DFT results

* IrOTe (space group P3m1): r2SCAN+rVV10 mass per unit volume 11.00 g/cm³, ⟨d_NN⟩ 2.353 Å, cell parameter a 3.538 Å, mean distance between the iridium site and the 6 closest atoms 2.402 Å